Calculated properties

Compound & Space group & experiment & Theory & Modulus of rigidity [GPa] & E [GPa] \\
\hline
Sr2Cu(SeO3)3 & P-1 & - & r2SCAN+U & 25 & 65 \\
calcio-olivine (Ca2O4Si) & - & Ca2O4Si (phase not stated): Young's modulus = 140 GPa & r2SCAN+U & 53 & 135 \\
SrMo2O2(P2O7)2 & P21/c & - & DFT-r2SCAN & 37 & 97 \\
orthorhombic GeSe & - & - & r2SCAN+D4 & 20 & 47 \\
La3Si2Zn & Cmcm, No. 63 & - & r2SCAN+rVV10 & 37 & 92 \\
CsHg4Na6 & P4/mmm, No. 123 & - & DFT-r2SCAN & 5 & 13 \\
Fe4GeRh & P4/mmm, No. 123 & - & DFT-r2SCAN & 93 & 238 \\
AgPS & Pnma, No. 62 & - & r2SCAN+U & 19 & 51 \\